Computed values

transition-state theory with Eckart tunneling on PW6B95-D3(BJ)//ωB97X-D3(BJ) gives the addition reaction MoOCl4 + HCOOH → Mo(HCOO)(OH)Cl4 in the gas phase (remark: not checked against measurements; may be far slower at low pressure) a log₁₀ of the second-order rate constant (cm³ molecule⁻¹ s⁻¹) in the infinite-pressure limit at 100 °C of -28.0, a log₁₀ of the second-order rate constant (cm³ molecule⁻¹ s⁻¹) in the infinite-pressure limit at 200 °C of -25.1, a log₁₀ of the second-order rate constant (cm³ molecule⁻¹ s⁻¹) in the infinite-pressure limit at 300 °C of -23.2 and a log₁₀ of the second-order rate constant (cm³ molecule⁻¹ s⁻¹) in the infinite-pressure limit at 400 °C of -21.8. r²SCAN+rVV10 on rev-vdW-DF2 geometries predicts that an ordered monolayer of C6H6O (R-OH → RO* + ½ H2, R = phenyl) on (111) face of bare iridium (coverage 5.24 molecules nm⁻², 2 per surface cell) (remark: this kind of calculation missed its lab check; such changes were mostly too negative) has a work function shift ΔΦ on coating of -1.47 eV. r²SCAN+rVV10 predicts that H2 adsorbed at the fluorinated (10-10) face of wurtzite ZnO, 11.9 F per square nanometre (associative (non-dissociative) adsorption at 0.75 nm⁻²) (remark: the surface is metastable, as it has a lower form) has a total Bader charge summed over the adsorbate atoms, net of nuclear charge of 0.01 e and a vacuum level shift upon adsorption of -0.03 eV. PBEsol ΔSCF on r²SCAN+rVV10 geometries gives a C atom (in C11H22HfN3; bonded to H, 2 C and Hf; one of 4 alike) of reacted HfCp(NMe2)3 (split into C11H22HfN3 (on N and Si) and H (on N)) on β-Si3N4 (0001) surface without adsorbates (adsorbed at an areal density of 0.67/nm²) (remark: its lab check passed, but had no case like this; the surface is metastable, as it has a lower form; other products may be lower) a BE(C 1s) relative to E_vac of the surface prior to adsorption (single-line experimental calibration) of 290.33 eV.